DFT results

At the GW (G0W0 from PBE) level, tetragonal TiRh in P4/mmm, no. 123 shows a density of states within about 0.2 eV of the Fermi level of 1.059 states/eV per atom and a mean Fermi velocity of 3.740 10⁵ m/s. According to optB88-vdW, cubic ZrPdAuPb in F-43m, no. 216 has a density of states within about 0.2 eV of the Fermi level of 0.436 states/eV per atom and a mean Fermi velocity of 6.581 10⁵ m/s. At the r2SCAN meta-GGA level, orthorhombic ordered CuTe0.5S0.5 in Cmc21, no. 36 (on the lattice of Ag2TeS) (remark: doubtful: a control may not isolate what it is meant to, or may not be quite as described) shows a density of states within about 0.2 eV of the Fermi level of 0.102 states/eV per atom. At the r2SCAN meta-GGA level, La2Rh2PdSn3 in Amm2 (+2% biaxial strain in the (001) plane, other dimensions held) shows a density of states within about 0.2 eV of the Fermi level of 0.665 states/eV per atom, an energy relative to the unstrained cell of 11.37 meV/atom and a mean in-plane stress, positive in tension of 3.670 GPa. At the r2SCAN+D3(BJ) level, trigonal HfTa2S2Se4 in P3m1, no. 156 shows a density of states within about 0.2 eV of the Fermi level of 0.576 states/eV per atom. At the GGA-PBEsol level, hexagonal Fe6InSi in P-6m2, no. 187 shows a density of states within about 0.2 eV of the Fermi level of 0.588 states/eV per atom, a spin polarisation near the Fermi level of -26.09 %, a largest spin moment on one atom of 2.166 μB, a magnetocrystalline anisotropy (positive for an easy axis) of -0.083 meV/atom, a magnetocrystalline anisotropy per volume (positive for an easy axis) of -1.102 MJ/m³ and an orbital moment of the most magnetic element of 0.054 μB. According to r2SCAN meta-GGA, TiVMoGa4 in I-4m2 has a density of states within about 0.2 eV of the Fermi level of 0.601 states/eV per atom. At the GGA-PBEsol level, L10 AuCu (+0.8% uniaxial strain along [110]) shows a density of states within about 0.2 eV of the Fermi level of 0.299 states/eV per atom, an energy relative to the unstrained cell of 0.259 meV/atom and a uniaxial stress, positive in tension of 0.535 GPa.